First-principles data

amorphous multicomponent oxide with In, Ga and Zn cations in a mole ratio of 4:1:1, Zn atom (bonded to 4 O at 1.90 to 2.39 Å), quenched sample no. 1, free of defects
functional: r2SCAN
remark: such values missed their lab check; a learned potential made the glass
C_Q(⁶⁷Zn): 33.0 MHz
quadrupolar asymmetry: 0.84

MoO2(HBr)N* dissociation to MoO2N* + HBr* on β-Mo2N(001) (Mo/N termination)
functional: harmonic transition-state theory on optB88-vdW//rev-vdW-DF2
remark: the same calculation in rev-vdW-DF2 missed its lab check on barriers; only an estimate, as no saddle converged; a reactant or product has no intact minimum
base-10 logarithm of the per-site reverse rate constant in s⁻¹ at 300 °C and unit coverages: 10.8